Within r²SCAN, Ba₄PBr₅ in Immm, #71 is found to have an electron band mass of 0.53 m_0.
InK₂I₅ in C2, #5 was studied in mBEEF, where its electron band mass equals 0.62 m_0.
Sr2B2S5 in P1 was studied in GGA-PBEsol, where its electron band mass equals 1.64 m_0.
Within GGA-PBEsol, PbGeSi2O8 in Immm is found to have an electron band mass of 0.24 m_0.